Task: estimate the PBEsol result for Pb2MgS3 [P-3m1, No. 164].
Answer: bulk modulus B_0 65 GPa

Task: estimate the PET-OMat-S (machine-learned potential) result for NaZnP [P4/nmm, No. 129].
Answer: average κ_L at room temperature 2.389 W/(m·K), 300 K lattice thermal conductivity (LTC) transverse to the c axis 2.674 W/(m·K), c-axis lattice thermal conductivity at room temperature 1.819 W/(m·K) and isotopically pure lattice thermal conductivity κ_pure at room temperature, averaged over x, y and z 2.408 W/(m·K)

Task: estimate the HSE06 result for gamma′-Ni3Al [Pm-3m, No. 221] (uniaxial strain ε = +2% along [001]).
Answer: cell volume per atom 11.2 Å³/atom

Q: What does PBEsol give for Zr2PdCu [P4/mmm, No. 123]?
A: The C13 is 130.1 GPa, the C33 is 152.4 GPa, the C44 is 40.49 GPa, the polycrystalline Poisson's ratio ν (Hill average) is 0.411, the polycrystalline longitudinal elastic wave velocity v_l is 4.606 km s⁻¹ and the v_t (polycrystal) is 1.790 km s⁻¹.

Q: What does HSE06 give for ScAl3AsS3 [Immm, No. 71]?
A: The formation energy from the elements is -0.80 eV/atom.

Task: estimate the r²SCAN+D3(BJ) result for Hf2VS2Se4 [P3m1, No. 156] (lattice fixed to that of Hf2ZrS2Se4).
Answer: average DOS within approximately ±0.2 eV of the Fermi level 0.264 states/eV per atom, spin polarisation near the Fermi level 78.65 % and largest local magnetic moment (spin contribution) 1.494 μB

Task: estimate the HSE06 result for Sr2Ag3 [Immm] (remark: doubtful: it relaxed to a cell whose proportions differ from the given one's by over 8%).
Answer: theoretical energy gap 0.00 eV

Q: What does r²SCAN+SOC give for Ba2Au3 [R-3m, No. 166]?
A: The cell volume per atom is 31.8 Å³/atom.

Task: estimate the PET-OMat-S (machine-learned potential) result for Pd2SiGe2 [Cm, No. 8].
Answer: formation energy from the elements -0.22 eV/atom

Q: What does r²SCAN+rVV10 give for HgCN2 [P2_1/c, No. 14] (uniaxial strain ε = +2.4% along [001])?
A: The theoretical energy gap is 2.23 eV.

Q: What does LDA give for ordered Sn0.75Ge0.25 [C2/m, No. 12]?
A: The cell volume per atom is 30.1 Å³/atom.

Task: estimate the r2SCAN result for BaPt4Cd [F-43m, No. 216] (biaxial ε_∥ = -1%, (001) plane) (remark: without LO-TO splitting).
Answer: maximum zone-center phonon frequency (no LO-TO splitting) 201 1/cm

Q: What does r2SCAN give for K4ZnSb2 [R-3m, No. 166] (biaxial ε_∥ = -2%, (10-10) plane) (remark: without LO-TO splitting)?
A: The maximum zone-center phonon frequency (no LO-TO splitting) is 294 1/cm.

Q: What does PBEsol give for ScIrCoIn [F-43m, No. 216]?
A: The lowest zone-center optical phonon frequency (negative if imaginary) is 160.6 1/cm.

Q: What does r²SCAN+D3(BJ)-ATM give for Ca2RhAuN [P4/mmm]?
A: The average DOS within approximately ±0.2 eV of the Fermi level is 0.367 states/eV per atom.

Q: What does r²SCAN+rVV10 give for gamma′-Co4N (biaxial ε_∥ = +2.4%, (001) plane)?
A: The magnetization M is 1.36 μB/atom.